{"compound": "VRhAu", "space_group": "Cmcm", "method": "r²SCAN", "400–700 nm absorption cross section per volume of a sphere in water in the small-particle limit [μm²/μm³]": 8.8, "700–1350 nm absorption cross section per volume of a sphere in water in the small-particle limit [μm²/μm³]": 3.3}
{"compound": "orthorhombic Zn₂In₃Ga₉", "space_group": "Immm, #71", "method": "r²SCAN", "400–700 nm absorption cross section per volume of a sphere in water in the small-particle limit [μm²/μm³]": 3.7, "700–1350 nm absorption cross section per volume of a sphere in water in the small-particle limit [μm²/μm³]": 1.2}
{"compound": "orthorhombic Sr₂NiRhIn₄", "space_group": "Amm2, #38", "method": "r²SCAN", "400–700 nm absorption cross section per volume of a sphere in water in the small-particle limit [μm²/μm³]": 21, "700–1350 nm absorption cross section per volume of a sphere in water in the small-particle limit [μm²/μm³]": 6.6}
{"compound": "TiIrPdGa", "space_group": "I-4m2", "method": "r²SCAN", "400–700 nm absorption cross section per volume of a sphere in water in the small-particle limit [μm²/μm³]": 8.6, "700–1350 nm absorption cross section per volume of a sphere in water in the small-particle limit [μm²/μm³]": 3.3}
{"compound": "monoclinic Hf₄Cu₂Zn₅", "space_group": "P2/m, #10", "method": "r²SCAN", "400–700 nm absorption cross section per volume of a sphere in water in the small-particle limit [μm²/μm³]": 19, "700–1350 nm absorption cross section per volume of a sphere in water in the small-particle limit [μm²/μm³]": 5.1}
{"compound": "monoclinic Pd₇Bi₂Te₂", "space_group": "C2/m, #12", "method": "r²SCAN", "400–700 nm absorption cross section per volume of a sphere in water in the small-particle limit [μm²/μm³]": 17, "700–1350 nm absorption cross section per volume of a sphere in water in the small-particle limit [μm²/μm³]": 5.7}
{"compound": "monoclinic Ca₂Ir₂Sn₂B", "space_group": "C2/m, #12", "method": "r²SCAN", "400–700 nm absorption cross section per volume of a sphere in water in the small-particle limit [μm²/μm³]": 18, "700–1350 nm absorption cross section per volume of a sphere in water in the small-particle limit [μm²/μm³]": 7.3}
{"compound": "YMgGa3", "space_group": "Cmcm", "method": "r²SCAN", "400–700 nm absorption cross section per volume of a sphere in water in the small-particle limit [μm²/μm³]": 12, "700–1350 nm absorption cross section per volume of a sphere in water in the small-particle limit [μm²/μm³]": 7.0}
{"compound": "TiNi2Zn", "space_group": "P4/mmm", "method": "r²SCAN", "400–700 nm absorption cross section per volume of a sphere in water in the small-particle limit [μm²/μm³]": 12, "700–1350 nm absorption cross section per volume of a sphere in water in the small-particle limit [μm²/μm³]": 6.8}
{"compound": "tetragonal LaPd₄Sb₂", "space_group": "P4₂/mnm, #136", "method": "r²SCAN", "400–700 nm absorption cross section per volume of a sphere in water in the small-particle limit [μm²/μm³]": 20, "700–1350 nm absorption cross section per volume of a sphere in water in the small-particle limit [μm²/μm³]": 5.8}
{"compound": "tetragonal EuSnP", "space_group": "P4/nmm, #129", "method": "r²SCAN+rVV10", "400–700 nm absorption cross section per volume of a sphere in water in the small-particle limit [μm²/μm³]": 23, "700–1350 nm absorption cross section per volume of a sphere in water in the small-particle limit [μm²/μm³]": 7.7}
{"compound": "tetragonal Pt₉CuSb₂", "space_group": "P4/mmm, #123", "method": "r²SCAN", "400–700 nm absorption cross section per volume of a sphere in water in the small-particle limit [μm²/μm³]": 9.6, "700–1350 nm absorption cross section per volume of a sphere in water in the small-particle limit [μm²/μm³]": 2.5}
{"compound": "orthorhombic YNi₄Ge", "space_group": "Cmmm, #65", "method": "r²SCAN", "400–700 nm absorption cross section per volume of a sphere in water in the small-particle limit [μm²/μm³]": 23, "700–1350 nm absorption cross section per volume of a sphere in water in the small-particle limit [μm²/μm³]": 4.5}
{"compound": "monoclinic Y₆BS₅", "space_group": "C2/m, #12", "method": "r²SCAN", "400–700 nm absorption cross section per volume of a sphere in water in the small-particle limit [μm²/μm³]": 25, "700–1350 nm absorption cross section per volume of a sphere in water in the small-particle limit [μm²/μm³]": 19}
{"compound": "tetragonal NdMg₁₂", "space_group": "I4/mmm, #139", "method": "r²SCAN", "400–700 nm absorption cross section per volume of a sphere in water in the small-particle limit [μm²/μm³]": 8.7, "700–1350 nm absorption cross section per volume of a sphere in water in the small-particle limit [μm²/μm³]": 2.7}
{"compound": "Ta₄AlC₃ MAX phase", "method": "r²SCAN", "400–700 nm absorption cross section per volume of a sphere in water in the small-particle limit [μm²/μm³]": 15, "700–1350 nm absorption cross section per volume of a sphere in water in the small-particle limit [μm²/μm³]": 4.8}
{"compound": "orthorhombic Cd₂OSe", "space_group": "Cmc2₁, #36", "method": "r²SCAN", "400–700 nm absorption cross section per volume of a sphere in water in the small-particle limit [μm²/μm³]": 4.6, "700–1350 nm absorption cross section per volume of a sphere in water in the small-particle limit [μm²/μm³]": 2.1}
{"compound": "hexagonal Mg₅Ir₂", "space_group": "P6₃/mmc, #194", "method": "r²SCAN", "400–700 nm absorption cross section per volume of a sphere in water in the small-particle limit [μm²/μm³]": 18, "700–1350 nm absorption cross section per volume of a sphere in water in the small-particle limit [μm²/μm³]": 4.9}
{"compound": "tetragonal NiZn₄", "space_group": "I4/m, #87", "method": "r²SCAN", "400–700 nm absorption cross section per volume of a sphere in water in the small-particle limit [μm²/μm³]": 12, "700–1350 nm absorption cross section per volume of a sphere in water in the small-particle limit [μm²/μm³]": 4.0}
{"compound": "tetragonal Y₂Rh₄Pt₂B", "space_group": "I4/mmm, #139", "method": "r²SCAN", "400–700 nm absorption cross section per volume of a sphere in water in the small-particle limit [μm²/μm³]": 12, "700–1350 nm absorption cross section per volume of a sphere in water in the small-particle limit [μm²/μm³]": 6.5}
{"compound": "Hf15In4Al", "space_group": "P4/mmm", "method": "r²SCAN", "400–700 nm absorption cross section per volume of a sphere in water in the small-particle limit [μm²/μm³]": 15, "700–1350 nm absorption cross section per volume of a sphere in water in the small-particle limit [μm²/μm³]": 4.0}
{"compound": "orthorhombic La₃Cu₃Zn", "space_group": "Cmcm, #63", "method": "r²SCAN", "400–700 nm absorption cross section per volume of a sphere in water in the small-particle limit [μm²/μm³]": 24, "700–1350 nm absorption cross section per volume of a sphere in water in the small-particle limit [μm²/μm³]": 3.8}
{"compound": "monoclinic Sc₄GaAsTe₂", "space_group": "P2/m, #10", "method": "r²SCAN", "400–700 nm absorption cross section per volume of a sphere in water in the small-particle limit [μm²/μm³]": 14, "700–1350 nm absorption cross section per volume of a sphere in water in the small-particle limit [μm²/μm³]": 7.4}
{"compound": "rhombohedral Ti₃Ru₄Ga", "space_group": "R3̄m, #166", "method": "r²SCAN", "400–700 nm absorption cross section per volume of a sphere in water in the small-particle limit [μm²/μm³]": 6.3, "700–1350 nm absorption cross section per volume of a sphere in water in the small-particle limit [μm²/μm³]": 2.0}